First-principles data

Calculations on Tb2Co3P5 in Ibam, No. 72 with DFT (PBE) yield a volume per atom of 14.4 Å3/atom.